TaW2Ti (space group Imm2), on the lattice of TaW2Mo by r²SCAN (remark: without LO-TO splitting) -> top zone-centre optical mode 271 cm-1
potassium hexafluorobismuthate (space group P312) by PET-MAD-S 1.6 (machine-learned potential) (remark: without LO-TO splitting) -> top zone-centre optical mode 556 cm-1
ditantalum silicide (space group P-3m1) by rVV10 (remark: without LO-TO splitting) -> top zone-centre optical mode 410 cm-1
PtGeS (space group Pca2_1) by GGA-PBEsol (remark: without LO-TO splitting) -> top zone-centre optical mode 361 cm-1
BiSbSeTe2 (space group P2/m), under uniaxial strain of +0.75% in the [010] direction by r²SCAN+D3(BJ) (remark: without LO-TO splitting) -> top zone-centre optical mode 171 cm-1
YNiHgGe2 (space group I-4m2) by WC (remark: without LO-TO splitting) -> top zone-centre optical mode 295 cm-1
LaAlSn (space group P-6m2) by PET-OMat-S (machine-learned potential) (remark: without LO-TO splitting) -> top zone-centre optical mode 302 cm-1
RhCu2In (space group P4/mmm) by MACE-MPA-0 (machine-learned potential) (remark: without LO-TO splitting) -> top zone-centre optical mode 198 cm-1
Zr4PdZn (space group P4/mmm) by GGA-PBEsol (remark: without LO-TO splitting) -> top zone-centre optical mode 220 cm-1
NiHf (space group P2_1/m) by GGA-PBEsol (remark: without LO-TO splitting) -> top zone-centre optical mode 229 cm-1
antiperovskite Mn3HgN (space group Pm-3m) by PET-OMat-S (machine-learned potential) (remark: not the ground state; without LO-TO splitting) -> top zone-centre optical mode 520 cm-1
Pb2CdS3 (space group Immm) by GGA-PBEsol (remark: without LO-TO splitting) -> top zone-centre optical mode 234 cm-1